According to BEEF-vdW on rev-vdW-DF2 geometries, an ordered monolayer of the alcohol C8H18O (R-OH → RO* + H*, R = octyl, H* on a surface anion) on clean α-Al2O3(1-102) surface (remark: this kind of calculation missed its lab check) has a most favorable packing density by energy per molecule (2.74 or 4.11) of 4.11 molecules/nm².
According to ωB97M-V/SMD//B3LYP-D4, the sixth transition state in the aqueous cleavage of the Si-N bond of Si(NHSiH3)(NH2)2-NHSiH3 (a cluster model of silicon nitride) by two HF (3 further explicit waters, etchant at 1 mol/L, its parts already together, associative path; at this point: Si-N breaks) has a Wiberg bond order between the central Si and the leaving N of 0.19, an IAO net charge q(Si) of the central atom of 1.83 e and an IAO-derived partial atomic charge on the N being displaced of -0.97 e.
According to rev-vdW-DF2, the band of the rock of CH3 bonded to N (mixed with the antisymmetric deformation of CH3 bonded to N; Si-N stretch of N bonded to two C and Si; the highest in wavenumber of 4 such; one mode per cell) at the reacting site after the step Hf-O-H* + SiH(NMe2)3 → Hf-O-SiH(NMe2)2* + HNMe2 (earlier: HfCl4 binds at O-H and loses Cl as HCl, then H2O replaces the grafted group's Cl with OH, releasing HCl (three times)) on α-cristobalite SiO2(101) with 4.9 single silanols per nm² (1.6 nm² cell) (remark: not checked against measurements; the product may have lower forms) has an IR intensity per cell with the field normal to the surface of 0.6 km/mol.
At the r2SCAN+rVV10 level, one H2 molecule in a-Sc2O3 (guest in the most stable position of one cell, its centre 2.01 Å from the nearest atom of the empty glass, nearest guest–host pair H–O at 1.98 Å) (remark: not checked against measurements; a learned potential made the glass; for the intact gas, which may also react with the glass) shows a solution energy (relative to the free gas, negative if bound) of 0.41 eV and a zero-point vibrational energy (ZPVE) correction to the solution energy of 0.18 eV.
According to G0W0@ωB97X-D3(BJ)//ωB97X-D3(BJ), gaseous MgBr(OH) (name: bromo(hydroxo)magnesium) (remark: not checked against measurements) has a binding energy of occupied level 2, counted from the highest, with levels of like energy grouped of 11.4 eV, a binding energy of occupied level 3, counted from the highest, with levels of like energy grouped of 11.9 eV, a binding energy of occupied level 4, counted from the highest, with levels of like energy grouped of 16.6 eV, a binding energy of occupied level 5, counted from the highest, with levels of like energy grouped of 23.3 eV and a binding energy of occupied level 6, counted from the highest, with levels of like energy grouped of 29.7 eV.
According to DD-PBE0, O-vacancy defect in an a-In-Si-O film composition of In:Si = 14:1 (atomic) (mean of the values at the individual sites) (remark: a learned potential made the glass; not checked against measurements; leaves out sites that trap nothing, so probably too deep for the whole film; some of its traps are shallow in r2SCAN, and may ionise in a larger cell) has an E_CBM - E(2+/0) of -0.41 eV, a (+2/0) charge transition level below the conduction band minimum, after any downhill hop in each charge state of -0.44 eV and a +2/0 charge transition level below the conduction-band edge, without any site change between charge states of -0.10 eV.
According to hybrid DFT (HSE06), a nearest-neighbor C(i)–Bi(Si) pair in Si (spin-polarized, total moment 1 μB at charge state 0 and 0 μB at charge state -1) (remark: such barriers missed their lab check, and real ones can be far lower) has a classical barrier to electron trapping by the defect in charge state 0, from configuration-coordinate curves of 0.21 eV, an Eb (Marcus), electron capture, q = 0 of 0.16 eV and a Marcus activation energy for hole capture by the defect in charge state -1 of 1.23 eV.
According to hybrid DFT (HSE06), the point defect F(C) in beta-SiC (spin-polarized, total moment 0 μB at charge state +3 and 1 μB at charge state +2) has a ΔQ (+3/+2) of 0.52 amu^½ Å and a maximum ionic displacement between the +3 and +2 charge states of 0.09 Å.
At the ωB97M-V//ωB97X-D3(BJ) level, the gas-phase dissociation VPhCl3⁻ → VCl3 + Ph⁻ (remark: not checked against measurements; far from the other functionals) shows a reaction energy for dissociation at 0 K of 4.65 eV.
According to LAK on r2SCAN geometries, an In atom (bonded to 5 O at 2.02 to 2.24 Å) in a-In-Zn-O (cation ratio In:Zn = 2:1) (defect-free quenched configuration #8) (remark: such values missed their lab check, which had only other elements; a learned potential made the glass) has a ¹¹⁵In NMR quadrupolar coupling parameter C_Q of 348 MHz.
At the binary-encounter-Bethe (BEB) theory on Hartree-Fock orbitals with an ωB97M-V threshold level, gaseous Mg(iPr)2 (name: diisopropylmagnesium) (remark: not checked against measurements) shows an electron energy at the peak of the ionisation cross section of 68 eV.
According to PBEsol on r2SCAN geometries, an extra Rh atom in densified amorphous SiO2 (mean over cells' lowest sites) (remark: not checked against measurements; the glass is a bond-switching model; inside a band) has an E(3+/2+) - E_VBM of -0.38 eV.
According to binary-encounter-Bethe (BEB) theory on G0W0 levels//ωB97X-D3(BJ), gaseous AlMe(nBu) (name: butyl(methyl)aluminium) (remark: not checked against measurements) has an electron energy at the peak of the ionisation cross section of 66 eV.
According to DFT (r2SCAN), Ge-doped MgZnO2 (Pmc2₁) with 3.12% of the Zn sites replaced by Ge (6.6×10²⁰ cm⁻³) (ordered alloy, periodic array of neutral dopants, at the undoped r2SCAN lattice, site symmetry m) (remark: not checked against measurements; another form is close in energy, and other methods may prefer it) has a relaxed-cell strain along a of -0.054 %, a relaxed-cell strain along b of 0.019 %, a relative change in lattice parameter c on relaxing the cell of 0.421 %, a Δa/a per unit doping concentration of 1.95 Å^3 and a theoretical bandgap shift caused solely by the dopants' lattice strain of -0.019 eV.
At the r2SCAN+rVV10 level, the reaction La(dmae)3* → La vacancy + La(dmae)3(g) (dmae = 2-dimethylaminoethoxide) at a top La atom (originally bonded to 8 Cl) on LaCl3(10-10) surface (A = 1.96 nm² per surface cell) (remark: not checked against measurements) shows an E_des of the etch product of 5.13 eV.
According to RPBE, a single tantalum adatom at an A-type step, with its square microfacet, on Al(111) (remark: the same calculation in r2SCAN+rVV10 missed its lab check on metal adatoms; the adatom is metastable, as it's lower once it enters or rearranges the surface) has an adatom adsorption energy at the lower step edge, referenced to the isolated atom (negative if bound) of -5.481 eV.
According to rev-vdW-DF2//r2SCAN+rVV10, EtOH adsorbed on GaN(10-10), with one NH2 on each top Ga and one H on each top N (coverage 1.01 per nm², intact) (remark: not checked against measurements) has an E_slab+ads − E_slab − E_ads,free of -0.63 eV.
According to HSE06 on r2SCAN+rVV10 geometries, wurtzite ZnO with Li on 4.17% of the cation sites and Sc on 4.17% of the cation sites (stress-free, one quasi-random Zn44Li2Sc2O48 cell, lowest unconstrained path found for polarization reversal in 48 formula units) has a theoretical energy gap (at the transition state) of 2.7 eV.
At the r2SCAN+rVV10 level, a surface O atom (bonded to H and Zn, and to Sn of the adsorbate; donating an H bond to O; 0.1 Å below the adsorbate-free surface's top heavy atom; one of 2 alike) beside the adsorbed product of the step O-H* + Sn(NMe2)4 → O-Sn(NMe2)3* + HNMe2 on hydroxylated wurtzite ZnO(10-10) (OH_t 3.0 nm⁻², OH_br 3.0 nm⁻², H2O 3.0 nm⁻²) (coverage 0.75 × 10¹⁴ cm⁻²) (remark: the product may have lower forms) shows an internuclear distance of the oxygen-hydrogen bond of 1.01 Å, an internuclear distance of the oxygen-zinc bond of 1.97 Å, an oxygen–tin bond distance to the adsorbate of 2.04 Å and a donated H-bond length (H···O) of 1.62 Å.
According to DFT (r2SCAN), O-vacancy defect near the interface between Al2O3 and Al0.25Ga0.75N(0001) (4.8 Å into the amorphous Al2O3 from interface 1, the Ga face, (0001), of Al0.25Ga0.75N against Al2O3, total charge 0, reaction: the O vacancy + H2 → 2 H on its cations) (remark: one path at one site in one model; the products have a lower arrangement; not checked against measurements) has a reverse activation energy of 2.09 eV and a reaction energy (negative = exothermic) of -1.37 eV.
At the PBEsol at r2SCAN's lattice level, a nearest-neighbor H(i)–Al(Ge) pair in hexagonal GeO2 (charge 0, C1 symmetry, local vibrational mode: the 3rd highest of 6, in a phonon gap) (remark: its lab check passed, but had no case like this) shows an ω_harm of 692 1/cm.
At the PBEsol on HSE06 geometries level, an O vacancy with added H and F (charge +2; 0.1 Å into the amorphous Al2O3 from the interface; nearest its centre are F at 0.6 Å, H at 1.4 Å and Al at 2.0 Å) in a stack of amorphous Al2O3 on amorphous InGaZnO4 (remark: atoms' shifts narrowly missed their lab check; one small model of the interface; includes a wider rearrangement of the stack) shows a defect-induced initial-state O 1s core-level shift for one atom 3.9 Å from the defect center of 0.29 eV.
At the RPBE//rev-vdW-DF2 level, SiI2OCH3* dissociation to CH3O* and SiI2* on the Si termination of ZrSi2(021) (c < a < b setting) (remark: not checked against measurements) shows a ΔrE for separately adsorbed species of -0.33 eV.
At the DD-PBE0 on HSE06 geometries level, N on O's site next to Na on Mg's site in MgO (space group Fm-3m) (charge 0, spin 1, about C2v symmetry, nucleus: O with 5 Mg at 2.02 to 2.12 Å and 1 Na at 2.22 Å, 3.08 Å from the atom with the most spin, mean of 4 alike) shows a ¹⁷O isotropic hyperfine coupling constant of -1.68 MHz, a ¹⁷O dipolar hyperfine coupling T (A∥ = a_iso + 2T) of -1.97 MHz, a nuclear quadrupole coupling constant of ¹⁷O of 1.13 MHz and a net unpaired spin inside the atomic Voronoi polyhedron of 0.019 electrons.
According to HSE06 on r2SCAN geometries, an added Rh atom in a-Sc2O3 (-1 charge state, Fermi level at the middle of the gap, averaged over supercells using the most stable site in each) (remark: not checked against measurements; a learned potential made the glass; the glass settled further in some cells) has a solution energy referenced to the isolated Rh atom of -1.13 eV.
According to RPBE//rev-vdW-DF2, the reaction SiH3N(CH3)2* → SiH2N(CH3)2* + H* on Si-terminated IrSi(011) (axes b < a < c) precovered with 7.6 Si per nm² (1.57 nm² cell) (remark: the clean surface's value is doubtful) has a change in transition-state energy from the clean surface, with both energies relative to the gas of 0.52 eV.
At the harmonic transition-state theory on r2SCAN+rVV10//rev-vdW-DF2 level, the reaction HCOOH* + O* → HCOO* + OH* on Ru(0001) precovered with 9.8 O per nm² (1.02 nm² cell) (remark: the same calculation in rev-vdW-DF2 missed its lab check on clean surfaces' barriers; the saddle is mainly another motion than the bond's breaking; may be too fast, as any rise to the separated fragments isn't counted) shows a log10 of the reverse rate constant in s⁻¹ at 300 °C, per site at unit coverages of 5.1.
At the rev-vdW-DF2 level, CH adsorbed on N-precovered (2.0 nm⁻²) Si-terminated NbSi2(10-12) (lateral cell area: 1.53 nm²) (remark: this method missed its lab check on clean surfaces; the surface itself rearranges; the search may have missed a lower arrangement of the layer) shows a formation energy w.r.t. CH4(g) + H2(g) of 0.75 eV and a ΔE_ads relative to the clean surface (positive = weaker adsorption) of 0.01 eV.
At the DFT (r2SCAN) level, a nearest-neighbor C(N)–C(N) pair in AlN (aluminum nitride) (charge +4, Cs symmetry, local vibrational mode: the only one, mainly a stretch of C-C) shows an ω_harm of 1831 1/cm and a wavenumber ν̃ in the harmonic approximation with both defect C atoms labelled with C-13 instead of C-12 of 1759 1/cm.
According to DD-PBE0 on r2SCAN geometries, an added La atom in a-Ta3N5 (Fermi level at the middle of the band gap) (remark: not checked against measurements; a learned potential made the glass) has an equilibrium charge state of 3 e.
According to RPBE//rev-vdW-DF2, SiHCl3 adsorbed on Si-terminated PtSi(011) (axes b < a < c) precovered with 3.8 PF3 per nm² (lateral cell area: 1.58 nm²) (remark: the same calculation in rev-vdW-DF2 missed its lab check on clean surfaces; the layer has a lower arrangement that the search missed) has a chemisorption or physisorption energy (negative if bound) of 0.69 eV and a ΔE_ads relative to the clean surface (positive = weaker adsorption) of 0.46 eV.
According to RPBE on rescaled r2SCAN geometries, the point defect N(i) in Ta (space group #229) (lowest-energy site, N coordinated by 6 Ta, relative to gas-phase N2) (remark: the same calculation in r2SCAN missed its lab check on heats of solution) has an energy of solution ΔE_sol (ZPE not included) of -2.18 eV and a ZPE-corrected solution energy (ZPE from r2SCAN) of -2.15 eV.